Computed values

At the r2SCAN meta-GGA level, the neutral gallium self-interstitial in Y₂PdGa₇ in P4mm (30-atom supercell, referenced to the pure elements) shows a formation energy of 2.5 eV.

According to optB88-vdW, the (110) surface of LaRhP in I41md (5.8 Å film) (remark: doubtful: it includes the strain energy of another functional's geometry) has a surface energy per unit area of 1.3 J/m^2.

At the GGA-PBEsol level, Sr₂Pd₄ZnSi₃ in P4̄m2 shows a DOS near E_F (about ±0.4 eV) of 0.516 states/eV per atom.

At the r2SCAN meta-GGA level, LaYBiSc₃O₉ in Cm (remark: doubtful) shows a harmonic average of the effective mass of holes over crystal directions of 2.696 mₑ.

According to HSE06 hybrid DFT, O′3-type Na₃SbCo₂O₆(010) (film thickness 13.6 Å) has an ionization potential (IP) of 4.9 eV.

According to GGA-PBEsol, In₅Sn₃ in P4/mmm has a formation energy per atom of 0.0 eV per atom.

At the optB86b-vdW level, a bismuth atom occupying a tin lattice site in SnGeTe₃ in Ima2 (1 out of 6) shows a DOS near E_F (about ±0.4 eV) of 0.383 states/eV per atom.

According to r2SCAN+D3(BJ), a nanosheet of ordered Ga₂S₁.₅Te₁.₅ in Cm (2 ML) has a cleaving energy of 0.2 J/m^2.